Cs2RbHgF5 [Pmm2] / r²SCAN / density 5.13 g/cm³ / energy above competing phases 28 meV/atom / cohesive energy 3.26 eV/atom
rhombohedral F6MnSn [R-3] / r²SCAN+U / density 4.13 g/cm³ / energy above competing phases -93 meV/atom; vs measured: density 3.99 g/cm³ (LiSbF6 type, from X-ray cell)
Mg2B2O5 [P-1] / PBEsol / density 2.91 g/cm³; vs measured: density 2.92 g/cm³ (triclinic)
GdGaUO6 [P21] / r²SCAN / density 7.63 g/cm³ / energy above competing phases 91 meV/atom / cohesive energy 6.30 eV/atom
elpasolite AlH6LiNa2 / r²SCAN / density 1.47 g/cm³ / energy above competing phases -10 meV/atom / cohesive energy 2.44 eV/atom; vs measured: density 1.405 g/cm³
cubic InNa2Pt [F-43m] / r²SCAN / density 7.55 g/cm³ / energy above competing phases 78 meV/atom / cohesive energy 2.86 eV/atom / states at Fermi level 0.41 per eV per atom
CaMgRhH5 [P4/nmm] / r²SCAN / density 3.52 g/cm³ / cohesive energy 3.15 eV/atom
cubic Co8Fe4Ge3Si [Pm-3m] / r²SCAN / density 8.53 g/cm³ / energy above competing phases 1 meV/atom / cohesive energy 4.81 eV/atom / states at Fermi level 0.15 per eV per atom
orthorhombic GeKMnO4 [Pnma] / r²SCAN+U+rVV10 / density 4.43 g/cm³ / energy above competing phases 111 meV/atom
monoclinic Br2CN2S2 [P2_1/m] / r²SCAN+D4 / density 2.90 g/cm³ / energy above competing phases 273 meV/atom
tetragonal K3Nb2O12W2 [P-4m2] / PBE / density 5.73 g/cm³ / energy above competing phases 33 meV/atom / cohesive energy 6.08 eV/atom / states at Fermi level 0.15 per eV per atom
Cs2PbHgF6 [Fm-3m] / r²SCAN+rVV10 / density 6.40 g/cm³ / energy above competing phases 7 meV/atom / cohesive energy 3.56 eV/atom